DFT results

With WC, we obtain for the (010) surface of Ge2N2O in Cmc21 (11.7 Å film) (remark: doubtful: it includes the strain energy of another functional's geometry) a specific surface energy of 1.57 J/m². With PBE, we obtain for the (100) facet of HfGeO4 in Cmmm, orthorhombic (12.9 Å thick film) (remark: doubtful: it includes the strain energy of another functional's geometry) a specific surface energy of 0.74 J/m². With PET-MAD-S 1.6 (machine-learned potential), we obtain for the (11-20) facet of AlAgS2 in P3m1, trigonal (12.2 Å thick film) a specific surface energy of 0.39 J/m². With rigid-ion Morse (force field), we obtain for the (11-20) facet of NiMgO2 in R-3m, rhombohedral (9.0 Å thick film) a specific surface energy of 2.04 J/m².